DFT results

1. Ba3CdP2O in P4/mmm: r2SCAN (remark: doubtful: it includes the strain energy of another functional's geometry) formation energy from the elements -1.40 eV atom⁻¹
2. spinel MgGa2O4 in Fd-3m: PBEsol+D3 (remark: doubtful: it includes the strain energy of another functional's geometry) formation energy from the elements -2.33 eV atom⁻¹
3. Nb3S4Se2, 2D form: PBEsol average distance from each atom to its closest neighbor 2.479 angstrom, height difference Δz between the highest and lowest atoms 3.309 angstrom, a-axis length 3.343 angstrom, length of lattice vector b 17.36 angstrom, average distance from the Nb site to its 6 nearest neighbors 2.503 angstrom
4. rhombohedral Ca6CoO12PdTi2 in R32: SevenNet-l3i5 (machine-learned potential) volume 12.6 Å3/atom
5. trigonal zirconium molybdate in P-3m1: PBE0@PBE theoretical band gap 5.62 eV
6. orthorhombic sodium yttrium chromium oxide (NaYCr2O6) in Pmn21: r2SCAN magnetic moment 0.40 μB/atom
7. trigonal AlAs2Ga3N2 in P3m1, at p = 2.5 GPa: PBE volume 16.8 Å3/atom
8. rhombohedral zirconium oxide (Zr3O) in R-3c: LDA total density of states (TDOS) at EF 0.410 states/eV per atom
9. trigonal niobium molybdenum nitride (NbMoN2) in P-3m1: PET-OMAD-S (machine-learned potential) bulk modulus 329 GPa
10. orthorhombic GeO6Si2 in C222: LDA theoretical band gap 4.50 eV
11. Bi2Fe2Al2O9 in Pbam: PBE+U formation energy from the elements -2.27 eV atom⁻¹
12. tetragonal cesium sodium lead bromide (CsNaPb2Br6) in P4/mmm: PET-OMat-S+D3(BJ) (machine-learned potential) volume 42.4 Å3/atom